First-principles data

Compound & Space group & Functional & Result \\
\hline
Ta4NiSi & I422 & r²SCAN & formation energy per atom -0.49 eV per atom \\
Ta5Mo4Fe & P4/mmm & r²SCAN & N(E$_{F}$) including spin-orbit coupling 0.52 per eV per atom \\